| Crystal | Case | Functional | Remark | Result |
|---|---|---|---|---|
| α-cristobalite SiO2(101) with 4.9 single silanols per nm² | reaction O-Ta(NMe2)4* + H2 → O-TaH(NMe2)3* + HNMe2 (co-reactant's ligand exchange; following O-H* + Ta(NMe2)5 → O-Ta(NMe2)4* + HNMe2; the grafted Ta is bonded to one O of the surface), 1.63 nm² cell | transition-state theory on HSE06-D3(BJ)//r2SCAN+rVV10 | r2SCAN+rVV10 missed its lab check on barriers | log_10 r for barrier crossing from the gas phase (r in s⁻¹ per unoccupied site, p = 1 Torr, T = 100 °C) -8.7; log_10 r for barrier crossing from the gas phase (r in s⁻¹ per unoccupied site, p = 1 Torr, T = 200 °C) -6.1; log_10 r for barrier crossing from the gas phase (r in s⁻¹ per unoccupied site, p = 1 Torr, T = 300 °C) -4.4; log_10 r for barrier crossing from the gas phase (r in s⁻¹ per unoccupied site, p = 1 Torr, T = 400 °C) -3.2 |
| otherwise Cl-terminated Ge(001)-(2×1) | reaction SnCl4(g) → SnCl3* + Cl* (dissociative adsorption) at the two atoms of one dimer (bare Ge and bare Ge), in-plane supercell area 2.56 nm² | transition-state theory on RPBE//r2SCAN+rVV10 | r2SCAN+rVV10 missed its lab check on barriers | lg(r/s⁻¹) per free surface site, gas → TS, 1 Torr, 300 °C -4.7; lg(r/s⁻¹) per free surface site, gas → TS, 1 Torr, 400 °C -3.8; lg(r/s⁻¹) per free surface site, gas → TS, 1 Torr, 500 °C -3.2 |